DFT results

At the DFT (r2SCAN) level, Ni3 Pd13 Te2 in P321 shows an atomic volume of 15 Å³/atom.
According to DFT (r2SCAN), Cr6 Ga4 Pd1 in Cmc2_1 has an atomic volume of 15 Å³/atom.
At the r²SCAN+rVV10 level, Cu1 Hf1 O5 Sn1 in P1 shows an atomic volume of 12 Å³/atom.
At the DFT (r2SCAN) level, Cu2 Ir1 O4 in P2/m shows an atomic volume of 11 Å³/atom.
According to DFT (r2SCAN), As10 Ba3 Co2 Fe8 K2 in C2/m has an atomic volume of 21 Å³/atom.
According to DFT (r2SCAN), Sr2TaP2 in Pmc21 has an atomic volume of 25 Å³/atom.
According to r²SCAN+rVV10, Rh3SbTe5 in Pmn21 has an atomic volume of 23 Å³/atom.
According to DFT (PBEsol), Mn2 V1 in I4/mmm has an atomic volume of 11 Å³/atom.